Simulation summary

Si, N-Au pair (NSi–AuSi), charge -1, spin 1/2, about Cs symmetry, nucleus: Au with 3 Si at 2.36 to 2.38 Å, part of the defect and with the most spin by r2SCAN on HSE06 geometries (remark: transition-metal guests' couplings missed their lab check; the orbital term is left out, and may be large) => isotropic ¹⁹⁷Au hyperfine coupling a -46.1 MHz, axial ¹⁹⁷Au hyperfine coupling b (A∥ = a + 2b) 19.5 MHz